Computed values

* PrScPt2Ge2 (space group C2/m): PBEsol electronic DOS in a window of about ±0.4 eV centered on the Fermi energy 1.313 states/eV per atom, spin polarization ratio near the Fermi energy 67.15 %, highest spin magnetic moment among all atomic sites 1.911 Bohr magnetons
* TaRu3B (space group Pm-3m), neutral Ru on the B site (RuB), 40-atom cell: PBEsol electronic DOS in a window of about ±0.4 eV centered on the Fermi energy 0.497 states/eV per atom
* Ba2PtCu (space group R3m): rev-vdW-DF2 electronic DOS in a window of about ±0.4 eV centered on the Fermi energy 0.733 states/eV per atom
* ZrS (space group P4/nmm), Zr-site W (WZr), 1 in 16: GFN1-xTB (tight binding) electronic DOS in a window of about ±0.4 eV centered on the Fermi energy 2.032 states/eV per atom
* VRuPtNi (space group Pmmm), vanadium-site Nb (Nb(V)), 1 in 8: HSE06 electronic DOS in a window of about ±0.4 eV centered on the Fermi energy 0.609 states/eV per atom
* CrCo8 (space group I4/mmm): r2SCAN (remark: doubtful: the run may have ended in a false, metastable or unconverged electronic or spin state) electronic DOS in a window of about ±0.4 eV centered on the Fermi energy 0.954 states/eV per atom
* Ta4Nb (space group I4/m): HSE12s electronic DOS in a window of about ±0.4 eV centered on the Fermi energy 1.130 states/eV per atom
* WTi2VC4 (space group P-1): r2SCAN electronic DOS in a window of about ±0.4 eV centered on the Fermi energy 0.369 states/eV per atom
* Au3GaAl2 (space group P21/m), neutral Ga self-interstitial (Ga(i)), 24-atom cell: HSE06 electronic DOS in a window of about ±0.4 eV centered on the Fermi energy 0.183 states/eV per atom
* Nb2Cr3Si (space group P63/mmc), Si-site Al (AlSi), 1 in 6: r2SCAN electronic DOS in a window of about ±0.4 eV centered on the Fermi energy 0.531 states/eV per atom
* Sr2Rh4Sn3Sb (space group P-4m2), neutral Rh monovacancy (VRh) (site 1 of 3), 30-atom cell: r2SCAN electronic DOS in a window of about ±0.4 eV centered on the Fermi energy 0.510 states/eV per atom
* epsilon-TaN (space group P-62m), Ta-site Co (CoTa) (6-fold site), 1 in 18: HSE06 electronic DOS in a window of about ±0.4 eV centered on the Fermi energy 0.107 states/eV per atom
* Pd2B (space group Pnnm), Pd-site W (WPd), 1 in 16: r2SCAN+SOC electronic DOS in a window of about ±0.4 eV centered on the Fermi energy 0.323 states/eV per atom
* Sc2Co3Ga (space group R-3m), Sc-site Ti (TiSc), 1 in 8: PBEsol electronic DOS in a window of about ±0.4 eV centered on the Fermi energy 1.242 states/eV per atom
* ordered Ta1.5Nb2.5N3 (space group Amm2): TM electronic DOS in a window of about ±0.4 eV centered on the Fermi energy 0.368 states/eV per atom
* BaCuZnAl (space group R3m): HSE06 electronic DOS in a window of about ±0.4 eV centered on the Fermi energy 0.436 states/eV per atom
* RuAg6IrPd (space group Imm2): TM electronic DOS in a window of about ±0.4 eV centered on the Fermi energy 0.674 states/eV per atom, spin polarization ratio near the Fermi energy -22.05 %, highest spin magnetic moment among all atomic sites 1.521 Bohr magnetons
* Y5Rh2Pt (space group Fmmm): r2SCAN electronic DOS in a window of about ±0.4 eV centered on the Fermi energy 0.772 states/eV per atom
* TaMoS3Se (space group P3m1): BEEF-vdW electronic DOS in a window of about ±0.4 eV centered on the Fermi energy 0.356 states/eV per atom
* Ag2Al (space group P-62m), neutral Ag-on-Al antisite (site 2 of 2), 27-atom cell: HISS (remark: doubtful) electronic DOS in a window of about ±0.4 eV centered on the Fermi energy 0.159 states/eV per atom
* marcasite-type RuN2: HSE06 electronic DOS in a window of about ±0.4 eV centered on the Fermi energy 0.232 states/eV per atom
* LaY3Po4 (space group Pm-3m), Se substituting for Po (next to 2 La and 4 Y), 1 in 16: BEEF-vdW electronic DOS in a window of about ±0.4 eV centered on the Fermi energy 0.753 states/eV per atom
* CrPd5P (space group P4/mmm), neutral Cr interstitial, 28-atom cell: HSE06 electronic DOS in a window of about ±0.4 eV centered on the Fermi energy 0.302 states/eV per atom, spin polarization ratio near the Fermi energy 46.88 %, total spin magnetic moment of the cell 19.23 Bohr magnetons, highest spin magnetic moment among all atomic sites 3.746 Bohr magnetons
* Co3NiP4 (space group Pm), Co-site Fe (FeCo) (site 1 of 3), 1 in 12: PBEsol electronic DOS in a window of about ±0.4 eV centered on the Fermi energy 0.519 states/eV per atom
* CaPd6Cu6 (space group C2/m), neutral Cu on the Pd site (CuPd) (site 3 of 3), 26-atom cell: HSE03 electronic DOS in a window of about ±0.4 eV centered on the Fermi energy 0.241 states/eV per atom
* Zr5Ti3N8 (space group P4/mmm): r2SCAN+rVV10 electronic DOS in a window of about ±0.4 eV centered on the Fermi energy 0.373 states/eV per atom
* MgRh2Si (space group P4/mmm), Mg-site In (InMg), 1 in 8: mBEEF electronic DOS in a window of about ±0.4 eV centered on the Fermi energy 0.294 states/eV per atom
* Nb3WMn8 (space group P3m1), Mn-site Cu (CuMn) (site 2 of 4), 1 in 24: WC electronic DOS in a window of about ±0.4 eV centered on the Fermi energy 1.335 states/eV per atom
* CrRh5 (space group Amm2): PBEsol electronic DOS in a window of about ±0.4 eV centered on the Fermi energy 1.154 states/eV per atom
* UV2O6 (space group P-31m), vanadium-site Nb (Nb(V)), 25% Nb: PBEsol+SOC (remark: doubtful) electronic DOS in a window of about ±0.4 eV centered on the Fermi energy 0.650 states/eV per atom
* 1T-VSe2 (space group P-3m1): HSE06+D3(BJ) electronic DOS in a window of about ±0.4 eV centered on the Fermi energy 0.354 states/eV per atom, spin polarization ratio near the Fermi energy 78.01 %, highest spin magnetic moment among all atomic sites 1.277 Bohr magnetons
* Sc3ZrO6 (space group P21/m), neutral O monovacancy (VO) (site 2 of 6), 40-atom cell: r2SCAN+rVV10 electronic DOS in a window of about ±0.4 eV centered on the Fermi energy 0.105 states/eV per atom